Computed values

## amorphous SiO2 with 4.1 OH groups/nm², Sb atom (in ClSb; bonded to Cl, and to 2 O of the surface) of the adsorbed product of the step O-H* + O-SbCl2* → (O)2SbCl* + HCl (earlier: SbCl3 binds at O-H and loses Cl as HCl), coverage 0.69 per nm²
HSE06 ΔSCF on r²SCAN+rVV10 geometries results
remark: its lab check passed, but had no case like this; one small patch, and a learned potential made the glass; the surface is metastable, as it has a lower form; its calibration, in a metal, may not carry over; the product may have lower forms; less sure, as electrons probably drifted into a level that the hole pulls down
core-level Sb 3d5/2 binding energy (from the vacuum level of the adsorbate-free surface, calibrated to one measured line): 537.12 eV